r2SCAN+SOC predicts that a rhenium-for-niobium substitution (Re_Nb) in cubic perovskite BaNbO3 (space group Pm-3m) (site fraction 1/8) has a substitution energy E_sub of 3.80 eV.

PBEsol predicts that Mg2MnI6 (space group P-31m) has a largest local magnetic moment (spin contribution) of 4.321 Bohr magnetons.